binary-encounter-Bethe (BEB) theory on G0W0 levels//ωB97X-D3(BJ) run on gaseous Si(vinyl)4, name: tetravinylsilane (remark: not checked against measurements) finished: electron energy at the peak of the ionization cross section = 69 eV
r2SCAN+rVV10//rev-vdW-DF2 run on adsorbed OH on Rh(211) (cyclopentadienyl precoverage 1.7 nm⁻²), slab cell with a surface area of 1.78 nm² (remark: the same calculation in rev-vdW-DF2 missed its lab check on clean surfaces; the search may have missed a lower arrangement of the layer; the slab's lower magnetic state isn't used) finished: formation energy (against H2O(g) and H2(g)) = -0.67 eV
harmonic transition-state theory on r2SCAN+rVV10//rev-vdW-DF2 run on Si2H6* → SiH3SiH2* + H* on the Si-terminated CoSi2(111) surface with 1.8 PF3/nm² preadsorbed, slab cell with a surface area of 1.12 nm² (remark: the same calculation in rev-vdW-DF2 missed its lab check on clean surfaces' barriers; the barrier may be far too high, as the top wasn't joined to the reactant; any barrier to entering the layer is left out; no saddle, as the path falls straight to the products) finished: log10 of the reaction probability per collision from the gas (300 °C, if the layer doesn't block it) = -0.9
rev-vdW-DF2//r2SCAN+rVV10 run on α-cristobalite SiO2(101) with a single-silanol density of 4.9 nm⁻², reaction O-H* + SiCl4 + pyridine → O-SiCl3* + pyridine·HCl (first ligand exchange), A_cell = 1.63 nm² (remark: not checked against measurements) finished: co-adsorption energy of both molecules before reaction (negative if bound) = -1.31 eV, reaction energy (from the separated reactants to the separated products) = -0.77 eV, reaction energy (from the separated reactants to the separated products, at the best site found) = -0.98 eV, reaction energy (from the separated reactants to the adsorbed products, before desorption) = -1.93 eV, desorption energy of the gaseous product = 1.17 eV
DD-PBE0 on HSE06 geometries run on cassiterite (tin dioxide), osmium at the tin position, charge +1, spin 3/2, about D2h symmetry, nucleus: Os with 6 O at 1.96 to 1.98 Å, part of the defect and with the most spin finished: net spin on the atom (in its Voronoi cell) = 2.116 electrons
BEEF-vdW on rev-vdW-DF2 geometries run on bare Ni(111), ordered monolayer of the amine C10H6F17N (R-NH2 → RNH2*, R = 1H,1H,2H,2H-perfluorodecyl) (remark: not checked against measurements; a small difference, which magnifies errors) finished: reaction energy per added molecule (on going from 2.40 to 2.75 per nm², negative if favourable) = -1.0 eV, reaction energy per added molecule (on going from 2.75 to 3.21 per nm², negative if favourable) = -0.7 eV
r2SCAN run on amorphous InGaZnO_x (In/Ga/Zn molar ratio 1/3/2), O atom (bonded to 1 In and 2 Ga; 2.90 Å from the defect) at an O vacancy (charge +2; the missing O was bonded to 1 In, 1 Ga and 2 Zn; nearest metals Ga at 1.9 Å, Zn at 2.3 Å, Zn at 2.3 Å, In at 2.8 Å and Zn at 3.4 Å) (remark: such values missed their lab check; a learned potential made the glass) finished: quadrupole coupling C_Q of ¹⁷O = 5.03 MHz, field-gradient asymmetry η = 0.57
LAK on r2SCAN geometries run on a-InZnO (In:Zn = 1:2), In atom (bonded to 5 O; to 6 O without the defect; 2.38 Å from the defect) at an O vacancy (charge 0; the missing O was bonded to 3 In and 2 Zn; nearest metals Zn at 1.6 Å, In at 1.9 Å, In at 2.4 Å, Zn at 2.4 Å and In at 2.7 Å) (remark: such values missed their lab check, which had only other elements; a learned potential made the glass; includes a lasting rearrangement of the glass; the sign means little, as η is near 1) finished: quadrupole coupling C_Q of ¹¹⁵In = 222 MHz
ωB97M-V/C-PCM//B3LYP-D4 run on W–O bond cleavage in WO2(OH)-OWO2OH (a cluster model of WO3) by H2O2 in aqueous solution with the reagent's O–O bond left intact, 3 additional explicit water molecules, 1 M etchant, pathway in which the metal first binds the incoming group (remark: this method missed its lab check; the metal has fewer neighbors than in many solids, so may react far more easily than its film; the metal may hold too few waters; ωB97M-V's barriers on metals are below measured ones; forms with a further bridge, which can be much lower, were left out) finished: Gibbs energy barrier at 25 °C (largest rise from the reactants or any minimum reached first) = 78.9 kJ/mol
ωB97X-D3(BJ) run on product complex for the gas-phase protonolysis reaction Hf(CH3O)4 + HI → Hf(CH3O)3I + CH3OH, total electron spin 0 finished: H-O distance (bond that the reaction forms) = 0.97 Å, H-O Mayer bond order (bond that the reaction forms) = 0.93
RPBE//rev-vdW-DF2 run on RuH2(PF3)4(a) → RuH2(PF3)3(a) + PF3(a), RuAl(110), Al/Ru termination (remark: this method puts whole depositions too far uphill; a pose with a barely broken bond is lower) finished: reaction energy (each species adsorbed separately) = -2.50 eV
r2SCAN-D4/SMD//B3LYP-D4 run on the aqueous oxidation of the In-As bond of In(OH)2(H2O)-AsH2 (a cluster model of InAs) by H2O2, 1 further explicit water, etchant at 1 mol/L, multistep oxidation (remark: this method missed its lab check; the metal has fewer neighbors than in many solids, so may react far more easily than its film; the metal may hold too few waters; ωB97M-V's barriers on metals are below measured ones) finished: Gibbs energy barrier at 25 °C (largest rise from the reactants or any minimum reached first) = 73.3 kJ/mol, log10 of the Eyring rate per bond in s⁻¹ (25 °C, 1 mol/L of etchant) = -0.1
PBEsol on HSE06 geometries run on hafnon (hafnium silicate), defect pair of phosphorus at the silicon position and yttrium at the hafnium position, charge +1, spin 1/2, about Cs symmetry, nucleus: Hf with 8 O at 2.05 to 2.27 Å, 2.25 Å from the atom with the most spin (remark: the isotropic part lacks core polarization) finished: isotropic ¹⁷⁷Hf hyperfine coupling a = -6.28 MHz, axial ¹⁷⁷Hf hyperfine coupling b (A∥ = a + 2b) = -0.23 MHz
HSE06 run on monoclinic Hf0.25Zr0.75O2, space group P21/c, with Ti substituted on 3.12% of the cation sublattice, relaxed lattice parameters and positions (zero stress), one Zr24Hf7TiO64 SQS, no configurational averaging finished: mean static permittivity (at fixed strain) = 19.5, lowest principal static permittivity (at fixed strain) = 16.1, middle principal static permittivity (at fixed strain) = 20.0, highest principal static permittivity (at fixed strain) = 22.4
harmonic transition-state theory on r2SCAN+rVV10//rev-vdW-DF2 run on the reaction Ru(C6H6)(chd)* → Ru(cyclo[CCHCHCHCHCH])(chd)* + H* on Ru(10-15) precovered with 5.9 O per nm², 1.69 nm² cell, chd: 1,3-cyclohexadiene (remark: the same calculation in rev-vdW-DF2 missed its lab check on clean surfaces' barriers; the layer rearranges into a higher form than its reference, and a lower one may exist; the search may have missed a lower arrangement of the layer; may be too fast, as any rise to the separated fragments isn't counted) finished: log10 of the reaction probability per collision from the gas (300 °C, if the layer doesn't block it) = 0.0
HSE06 + transition-state theory with a kT/h prefactor run on a regular O atom near the interface of amorphous SiO2 on β-Ga2O3(-201), 0.4 Å into the amorphous SiO2 from interface 1, total charge +1, reaction: O-H → H on another O, sought towards the channel's middle (remark: one path at one site in one model; not checked against measurements) finished: log10 of the zero-point-corrected reverse rate per second (at 125 °C) = 8.7, log10 of the zero-point-corrected reverse rate per second (at 400 °C) = 10.7
PBEsol run on Ru on the Al site at the coincidence interface between NiAl(110) and Si-terminated 3C-SiC(111), 1 solute per 1.16 nm², 10:14 surface unit cell match, twist angle 10.9°, SiC strain 1.4% and -0.6% (remark: the same calculation in r2SCAN missed its lab check; an idealized interface, with no sites tried inside the SiC) finished: Rice-Wang change in the work of separation per solute atom (negative if embrittling) (solute on the NiAl fracture surface) = 0.61 eV
HISS run on 4H-silicon carbide, defect pair of magnesium at the silicon position and a silicon-on-carbon antisite defect, on the quasi-cubic site of C and the quasi-cubic site of Si, net spin 1 μB at charge +3 and 2 μB at charge +2 (remark: it has rearranged away from the named sites; one charge is never the lowest (negative U); one vibration describes it poorly; such barriers missed their lab check, and real ones can be far lower) finished: Marcus capture barrier (electron capture at charge +3) = 0.86 eV, Marcus capture barrier (hole capture at charge +2) = 0.24 eV
transition-state theory on RPBE//r2SCAN+rVV10 run on fluorinated monoclinic HfO2(-111), with 18.3 F per nm², ligand transfer F* + SiHCl(CH3)2 → H* + SiFCl(CH3)2, which hands H to a top Hf atom (originally bonded to 5 F and 3 O), 1.31 nm² cell (remark: r2SCAN+rVV10 missed its lab check on barriers; the starting site has a lower form; the surface is metastable, as it has a lower form) finished: log10 of the rate of crossing the barrier in s⁻¹ (from the gas at 1 Torr, per free site, 150 °C) = -18.9, log10 of the rate of crossing the barrier in s⁻¹ (from the gas at 1 Torr, per free site, 250 °C) = -15.4, log10 of the rate of crossing the barrier in s⁻¹ (from the gas at 1 Torr, per free site, 350 °C) = -13.0
r2SCAN + Landauer transport run on Si-decorated Σ5 (310)[001] symmetric tilt grain boundary in bcc W, interstitially segregated, 3.15 solute atoms per square nanometre (remark: this method missed its lab check on pure metals' clean boundaries; the solute changed the boundary's structure; the functionals differ widely on the added resistance; may not be converged) finished: specific resistance added to the clean boundary's = -0.1 fΩ m², specific resistance = 1.03 fΩ m², mean electron reflection probability = 47.4 %, Landauer conductance per area = 0.4580 ×10¹⁵ S/m²
r2SCAN with half a core hole run on amorphous InGaZnO_x (In/Ga/Zn molar ratio 2/3/1), O atom (neighbours Ga at 1.92 Å (which has 5 O), In at 2.13 Å (6 O), In at 2.19 Å (6 O), Zn at 2.36 Å (5 O)), sample from quench run 5, no defects, structurally rearranged to lower energy, line broadening of 1 eV, absolute energy scale set by the measured peak of ZnO (remark: not checked against measurements; a learned potential made the glass) finished: peak cross-section of the O K-edge absorption (1st of 4 peaks) = 1.07 Mb, peak cross-section of the O K-edge absorption (2nd of 4 peaks) = 0.82 Mb, peak cross-section of the O K-edge absorption (3rd of 4 peaks) = 0.76 Mb, peak cross-section of the O K-edge absorption (4th of 4 peaks) = 0.50 Mb
HSE06 run on interstitial H near the interface of amorphous Y2O3 on amorphous SiO2, 3.7 Å into the amorphous Y2O3 from interface 1, bonded to 1 O at charge +1, bonded to 3 Y at charge -1 (remark: one site in one model; a metastable level; includes a wider rearrangement of the stack; the H stays a proton, with its electrons on the stack's own atoms; its depth differs with its charge; this method missed its lab check) finished: transition level above valence band of amorphous Y2O3 (+1/0) = 4.44 eV, transition level below conduction band of amorphous Y2O3 (+1/0) = 0.71 eV, transition level above valence band of amorphous SiO2 (+1/0) = 6.00 eV, transition level below conduction band of amorphous SiO2 (+1/0) = 1.48 eV, transition level above valence band of amorphous Y2O3 (0/-1) = 1.57 eV, transition level below conduction band of amorphous Y2O3 (0/-1) = 3.59 eV
r2SCAN+rVV10 run on short-circuited Ir(111)/Hf0.5Zr0.5O2(111)/Ir(111) capacitor with the film in the ferroelectric Pca2_1 phase, 6 cation planes thick, ordered alloy, fcc Ir strained to fit the film, abrupt single-domain model, polarization counted from cubic fluorite, polarized from bottom to top, with one O vacancy just above cation plane 1 from the bottom (by its place in the cubic fluorite), on a site that is threefold in the bulk, one per 45 Å², neutral cell (remark: not checked against measurements) finished: distance from the emptied site to the nearest Zr (after relaxation) = 2.17 Å, distance from the emptied site to the nearest O (after relaxation) = 1.87 Å, distance from the emptied site to the nearest Ir (after relaxation) = 2.43 Å, distance from the emptied site to the nearest Hf (after relaxation) = 2.22 Å
HSE06 on r2SCAN+rVV10 geometries run on Pca21 Hf0.5Zr0.5O2 with N replacing 1.56% of the anions and F replacing 1.56% of the anions, zero stress, single Hf16Zr16O62NF SQS, lowest-energy unconstrained switching path found, 32 f.u. reversed (remark: not checked against measurements) finished: switching barrier = 66.0 meV per formula unit
LAK on r2SCAN geometries run on a-InGaZnO4 (cooling rate 3 K/ps), O atom (bonded to 1 Ga and 3 Zn; 2.87 Å from the defect) at an O vacancy with one H 2.2 Å away (charge -1; as H on metal; the missing O was bonded to 1 In, 1 Ga and 2 Zn; the metals nearest to the vacant site are Ga at 1.7 Å, Zn at 1.8 Å, Zn at 2.3 Å, In at 2.4 Å and Zn at 2.9 Å) (remark: such values missed their lab check; a learned potential made the glass; metals trap two of the electrons, and in HSE06 such forms are almost never as stable as charge +1) finished: quadrupole coupling C_Q of ¹⁷O = 2.11 MHz
HSE06 ΔSCF on r2SCAN geometries run on amorphous InGaZnO_x (In/Ga/Zn molar ratio 2/1/2), O atom (of a hydroxyl; neighbours Zn at 2.06 Å (which has 4 O), In at 2.17 Å (6 O), In at 2.36 Å (4 O); H at 0.993 Å; 0.99 Å from the defect) at interstitial H (charge -1; as a hydroxyl; nearest metals In at 2.6 Å, Zn at 2.6 Å, Zn at 2.6 Å, In at 2.7 Å and In at 2.8 Å) (remark: a learned potential made the glass; it may ionize in a larger cell; metals trap two of the electrons, and in HSE06 such forms are almost never as stable as charge +1; without the cell's charged background, about 0.2 eV higher per unit of positive charge) finished: core-level O 1s binding-energy shift (relative to its element's mean in the defect-free film) = 0.82 eV
RPBE//r2SCAN+rVV10 run on (-111)-oriented HfF4 surface, reaction Hf* + 4 F* + 4 Zn(C2H5)2(g) → Hf vacancy + Hf(C2H5)4(g) + 4 ZnF(C2H5)(g) at a top Hf atom (originally bonded to 6 F), 1.78 nm² slab cell (remark: r2SCAN+rVV10 missed its lab check on which materials etch) finished: overall reaction energy per atom removed = 6.17 eV
DD-PBE0 on HSE06 geometries run on zinc-blende GaP (F-43m), Mg on Ga's site next to a vacancy of P, charge -1, spin 1/2, about Cs symmetry, nucleus: P with 4 Ga at 2.35 to 2.38 Å, 2.38 Å from the atom with the most spin, mean of 2 alike finished: net spin on the atom (in its Voronoi cell) = 0.066 electrons
RPBE run on a single B adatom on bare NiAl(110) (remark: the same calculation in r2SCAN+rVV10 missed its lab check on barriers) finished: hopping diffusion barrier in the easiest direction = 1.363 eV
r2SCAN ΔSCF on r2SCAN+rVV10 geometries run on clean Ti(0001), surface Ti atom (bonded to 9 Ti, and to N of the adsorbate; level with the adsorbate-free surface's top heavy atom; one of 2 alike) beside the adsorbed product of the step NH3 → NH2* + H* (NH3 dissociates at a bond to H), coverage = 0.84/nm2 (remark: its lab check passed, but had no case like this; the product may have lower forms) finished: core-level Ti 2p3/2 binding energy (from the Fermi level, calibrated to one measured line) = 453.76 eV, core-level Ti 2p3/2 binding-energy shift (relative to the substrate's own line) = 0.03 eV, initial-state part of the Ti 2p3/2 shift (relative to the substrate's own line) = 0.21 eV, final-state (screening) part of the Ti 2p3/2 shift (relative to the substrate's own line) = -0.18 eV
TASK on r2SCAN+rVV10 geometries run on t-phase (P42/nmc) ZrO2(100) capacitor with shorted top and bottom Rh(110) electrodes, d = 8 cation planes, strain-clamped to the polar phase, pseudocubic (pc) setting, in-plane 4-fold axis along the polar phase's long axis, fcc Rh coherently strained to it, sharp single-domain model (remark: the same calculation in HSE06 missed its lab check) finished: electron barrier (mean of both interfaces) = 2.09 eV, hole barrier (mean of both interfaces) = 3.23 eV
r2SCAN run on amorphous Ga-Zn oxide (Ga:Zn = 2:1), O atom (bonded to 2 Ga and 1 Zn; 2.20 Å from the defect) at an O vacancy (charge +2; the missing O was bonded to 2 Ga and 1 Zn; nearest metals Ga at 1.9 Å, Ga at 2.1 Å, Zn at 2.5 Å, Ga at 3.4 Å and Ga at 3.5 Å) (remark: such values missed their lab check; a learned potential made the glass) finished: quadrupole coupling C_Q of ¹⁷O = 5.64 MHz, field-gradient asymmetry η = 0.65